DFT results

Q: What does r2SCAN meta-GGA give for MgAgAs-type ErNiSb (remark: doubtful)?
A: The average DOS within approximately ±0.2 eV of the Fermi level is 0.340 states/eV per atom and the spin polarization near the Fermi level is -80.66 %.

Q: What does DFT (PBEsol) give for Cs4Au6S5 (P31m, No. 157) (+0.5% axial strain in the [0001] direction) (remark: without LO-TO splitting)?
A: The highest phonon wavenumber at q = 0 (without LO–TO splitting) is 356 cm^-1.

Task: estimate the DFT (PBEsol) result for KC (F-43m, No. 216).
Answer: theoretical density 1.303 g cm⁻³, mean NN distance 2.765 Å, lattice parameter a 6.387 Å and minimum distance from K to any other atom 2.765 Å
In experiments on KC (I41/acd), the density is 1.62 g/cm³ (X-ray).

Task: estimate the DFT (PBEsol) result for HFeSe2 (Cmcm).
Answer: spin polarization near the Fermi level -20.31 % and largest on-site spin moment 0.544 μB

Q: What does PBE+U give for weberite-type Gd3NbO7 (C2221, No. 20)?
A: The total magnetic moment per atom is 1.91 Bohr magnetons per atom.

Task: estimate the DFT-LDA result for hexagonal boron nitride (under uniaxial strain of +2% in the [1-100] direction, other dimensions fixed).
Answer: effective mass of electrons 0.49 mₑ

Task: estimate the SevenNet-l3i5 (machine-learned potential) result for hexagonal molybdenum phosphide.
Answer: ΔHf -0.71 eV atom⁻¹

Q: What does PBE0@PBE give for 2H-silicon carbide?
A: The computed direct gap Eg,dir is 5.728 eV.
When SiC (3C, F-43m) is measured, the smallest direct gap is 6.0 eV (298 K).

Task: estimate the DFT (PBEsol) result for LiZn5O3F5 (R3m, No. 160).
Answer: volume per atom 11.4 Å3/atom

Task: estimate the DFT (PBE) result for a 2D slab of Sb2SeTe2 (+0.5% in-plane biaxial strain).
Answer: strain energy per atom 0.326 meV per atom and average in-plane stress (tensile positive) 0.375 N/m

Task: estimate the DFT (PBEsol) result for Mg4As2S (P-6m2, No. 187) (P-6m2 site ordering, fraction of unlike pairs = 50%).
Answer: theoretical density 2.477 g cm⁻³, mean NN distance 2.495 Å, lattice parameter a 4.397 Å and lattice constant c 22.35 Å

Q: What does GLLB-SC give for a 2D slab of BiSb3S6?
A: The computed direct gap Eg,dir is 2.949 eV.